Calculated properties

[r2SCAN meta-GGA] HfSiSe [P4/nmm], (001) in-plane biaxial strain of -2% (remark: doubtful: it relaxed to a cell whose proportions differ from the given one's by over 8%): E(ε) − E(0) = -5.963 meV per atom, mean in-plane stress σ_∥ (positive = tensile) = 0.363 GPa
[DFT (PBEsol)] MnCoPtNi [Imma], -3% biaxial strain in (001), no Poisson relaxation: ⟨d_NN⟩ = 2.519 angstrom, minimum distance from Pt to its nearest neighbors = 2.519 angstrom, distance from platinum to the furthest atom in its first coordination sphere = 2.565 angstrom
[HSE06 hybrid DFT] ReTe₂ [Pa3̄]: calculated band-gap energy = 0.0 eV
[DFT (PBEsol)] FeCoNi [I4mm]: E_form = 0.0 eV per atom
[SCAN] TiN [Fm3̄m], using the InN cell parameters (remark: without LO-TO splitting): highest Γ-point phonon frequency = 222 1/cm
[MACE-MPA-0 (machine-learned potential)] Ta₄TiNbC₂N₄ [P3m1]: E_form = -0.8 eV per atom
[DFT (PBE)] MnFeNi [Cm]: unit-cell parameter a = 4.331 angstrom, lattice parameter b = 2.501 angstrom, cell length c = 6.097 angstrom, mass density = 8.522 g/cm³, ⟨d_NN⟩ = 2.450 angstrom, conventional unit-cell parameter β = 90.81 degrees
[PBE+D3(BJ)] SrZrO₂Br₂ [P4mm]: lowest zone-center optical phonon frequency (negative if imaginary) = -52.94 1/cm